Calculated properties

r²SCAN+rVV10 predicts that Si on the Co site in CoTa2 [I4/mcm] (1 out of 8) has a density of states N(E) averaged over approximately E_F ± 0.4 eV of 0.869 states/eV per atom.